Calculated properties

[r2SCAN+rVV10] trigonal CoN2F2 [No. 164]: distance to the next valence band of its spin = 0.00 eV
[r2SCAN] CsRbGd2O4 [P-6m2]: distance to the next valence band of its spin = 0.00 eV
[r2SCAN+U] Nd2AlVO6 [P21/c]: distance to the next valence band of its spin = 0.01 eV
[r2SCAN] BaSr3Np2N6 [C2/m]: distance to the next valence band of its spin = 0.34 eV
[r2SCAN+rVV10] orthorhombic ordered Sr1.5Ca0.5Bi [No. 72]: distance to the next valence band of its spin = 0.33 eV
[r2SCAN+U] monoclinic NaLa2WO6 [No. 14]: distance to the next valence band of its spin = 2.35 eV
[r2SCAN] ScOsO4 [P21/c]: distance to the next valence band of its spin = 0.00 eV
[r2SCAN+U] Tl2MnGeF6 [Fm-3m]: distance to the next valence band of its spin = 0.43 eV
[r2SCAN] K2RaIrO4 [I-4m2]: distance to the next valence band of its spin = 0.51 eV
[r2SCAN+rVV10] cubic Fr2TcCl6 [No. 225]: distance to the next valence band of its spin = 0.00 eV
[r2SCAN] monoclinic Sr3CaNp2N6 [No. 12]: distance to the next valence band of its spin = 0.00 eV
[r2SCAN+rVV10] triclinic Ag2CuPdCl6 [No. 1]: distance to the next valence band of its spin = 0.01 eV